Simulation summary

Within PBEsol+D3(BJ), tetragonal Na₂InAlSe₄ in I4̄ (remark: doubtful: it relaxed to a cell whose proportions differ from the given one's by over 8%) is found to have a mean atomic volume of 26 Å³/atom.
Within DD-RSH-CAM, tetragonal Na₂CuPS₄ in I4̄ (in the Ag₂CuPS₄ lattice) is found to have a calculated band gap of 4.5 eV.
monoclinic Cu₂Al₂SeS₃ in C2 was studied in PBEsol, where its polycrystalline shear wave velocity equals 2.957 km/s and its θ_D from elastic constants equals 371.0 K.
Within PBEsol, triclinic LaTeO₃F in P1̄ (+0.5% [100] uniaxial strain) (remark: without LO-TO splitting) is found to have a top zone-centre optical mode of 760 1/cm.
Li3PSe4 in Pmn21 (at 1.5 GPa) was studied in PBEsol, where its wavenumber of the lowest-lying optical phonon at the Brillouin zone centre (negative if imaginary) equals 28.13 1/cm, its mean electronic dielectric constant ε_∞ equals 5.451 and its directionally averaged long-wavelength refractive index equals 2.335.
orthorhombic NbZr₂C in Cmcm ((010) biaxial strain, ε = +3%) was studied in HSEsol, where its average DOS within approximately ±0.2 eV of the Fermi level equals 0.714 states/eV per atom, its total energy per atom referenced to zero strain equals 26.11 meV atom⁻¹ and its mean in-plane stress σ_∥ (positive = tensile) equals 7.965 GPa.
NiSn in P63/mmc (+1.5% uniaxial strain along [0001]) was studied in r²SCAN, where its wavenumber of the lowest-lying optical phonon at the Brillouin zone centre (negative if imaginary) equals 134.3 1/cm.
Within HSE06, cubic titanium phosphide in Fm3̄m is found to have a mean atomic volume of 15 Å³/atom.
InPbCrF6 in P3 was studied in rVV10, where its mean atomic volume equals 15 Å³/atom.
rhombohedral MgZn₆Se₆Te in R3m was studied in PBEsol (remark: doubtful: the gap is so narrow that the bands may be inverted), where its hole effective mass m_h* harmonically averaged over directions equals 0.364 m_0.
monoclinic Zr₅W in C2/m (in the Ta₅W lattice) was studied in r²SCAN, where its mean distance to the closest neighbouring atom equals 2.759 Å and its first-shell ⟨d⟩ at the Zr site equals 3.016 Å.
monoclinic Li₂LaLuTe₄ in P2/m was studied in LDA (remark: doubtful), where its average electron effective mass equals 0.42 m_0.